DFT results

Au8Ag [I4/mmm], (110) surface, 18.3 Å film / HSE06 (remark: doubtful: it includes the strain energy of another functional's geometry) / surface energy σ: 0.92 J/m^2
PbZrO3 [P21/c], (001) surface, 11.3 Å film / r2SCAN+rVV10 / surface energy σ: 0.82 J/m^2
Pb3Sn2S4Se(100) [No. 107], 8.3 Å thick / LDA (remark: doubtful: it includes the strain energy of another functional's geometry) / surface energy σ: 0.40 J/m^2
Sr3PdSn3Bi2 [P-62m], (10-10) surface, 7.1 Å film / PBEsol / surface energy σ: 0.44 J/m^2
MgYZn [P-62m], (10-10) surface, 12.9 Å film / PBEsol / surface energy σ: 1.33 J/m^2
YSc2Al [P4mm], (110) surface, 11.7 Å film / HSEsol (remark: doubtful: it includes the strain energy of another functional's geometry) / surface energy σ: 1.17 J/m^2
Bi2O2S(001) [No. 58], 5.7 Å thick / CHGNet 0.3.0 (machine-learned potential) / surface energy σ: 0.62 J/m^2
Cd2STe(010) [No. 26], 22.5 Å thick / MS1 (remark: doubtful: it includes the strain energy of another functional's geometry) / surface energy σ: 0.23 J/m^2
MgPb3S4(10-10) [No. 166], 3.5 Å thick / LDA (remark: doubtful: it includes the strain energy of another functional's geometry) / surface energy σ: 0.69 J/m^2
Ag2ZnF5 [Cmcm], (010) surface, 10.8 Å film / PBEsol / surface energy σ: 0.15 J/m^2
Mg2CdZn2S5 [I-4m2], (100) surface, 3.9 Å film / r2SCAN / surface energy σ: 0.48 J/m^2
MoRuAl4 [Cmmm], (010) surface, 16.9 Å film / r2SCAN (remark: doubtful: it includes the strain energy of another functional's geometry) / surface energy σ: 1.04 J/m^2
Hf4BiAsP2 [P-6m2], (11-20) surface, 5.6 Å film / MACE-MPA-0 (machine-learned potential) / surface energy σ: 1.48 J/m^2
Ta3WMo2(100) [No. 65], 6.9 Å thick / PET-OMAD-S (machine-learned potential) / surface energy σ: 2.87 J/m^2
Sc2Ag2Al(110) [No. 65], 8.4 Å thick / LDA (remark: doubtful: it includes the strain energy of another functional's geometry) / surface energy σ: 1.69 J/m^2
Zr2Si(100) [No. 139], 3.9 Å thick / SG4 (remark: doubtful: it includes the strain energy of another functional's geometry) / surface energy σ: 2.04 J/m^2
Sr2NiCu [R3m], (11-20) surface, 6.2 Å film / HSE06 (remark: doubtful: it includes the strain energy of another functional's geometry) / surface energy σ: 0.65 J/m^2
TiNb2(001) [No. 63], 11.9 Å thick / r2SCAN / surface energy σ: 2.02 J/m^2
PbSbO2I(100) [No. 63], 11.5 Å thick / BEEF-vdW (remark: doubtful: it includes the strain energy of another functional's geometry) / surface energy σ: 0.45 J/m^2
Co2Pt6Ni(010) [No. 69], 5.6 Å thick / BEEF-vdW (remark: doubtful: it includes the strain energy of another functional's geometry) / surface energy σ: 1.55 J/m^2
Y6GeTe3Se2(010) [No. 12], 12.4 Å thick / SevenNet-0 (machine-learned potential) / surface energy σ: 0.58 J/m^2
MgZnS2(010) [No. 26], 13.5 Å thick / mBEEF (remark: doubtful: it includes the strain energy of another functional's geometry) / surface energy σ: 0.60 J/m^2
SrRh2Bi2(010) [No. 11], 7.1 Å thick / MS0 (remark: doubtful: it includes the strain energy of another functional's geometry) / surface energy σ: 0.79 J/m^2
beta-MoNi4(100), 5.7 Å thick / r2SCAN / surface energy σ: 3.12 J/m^2
WMo2O6 [P42/mnm], (100) surface, 4.9 Å film / HSE03 (remark: doubtful: it includes the strain energy of another functional's geometry) / surface energy σ: 1.51 J/m^2
Zr2NbAg(110) [No. 123], 9.6 Å thick / r2SCAN / surface energy σ: 1.74 J/m^2
V3Ru4Ni(100) [No. 139], 10.5 Å thick / r2SCAN / surface energy σ: 2.73 J/m^2
Sr2MgPt2Sn3(010) [No. 8], 8.8 Å thick / HSE06 (remark: doubtful: it includes the strain energy of another functional's geometry) / surface energy σ: 0.92 J/m^2
NiAs-type CoS(10-10) [No. 194], 8.6 Å thick / HISS (remark: doubtful: it includes the strain energy of another functional's geometry) / surface energy σ: 0.63 J/m^2
CaInAs(100) [No. 129], 12.5 Å thick / r2SCAN+SOC (remark: doubtful: it includes the strain energy of another functional's geometry) / surface energy σ: 0.80 J/m^2
Sn3Te(110) [No. 123], 12.3 Å thick / LDA (remark: doubtful: it includes the strain energy of another functional's geometry) / surface energy σ: 0.41 J/m^2
SrTiO3(010) [No. 11], 5.8 Å thick / PET-OMat-S (machine-learned potential) / surface energy σ: 0.75 J/m^2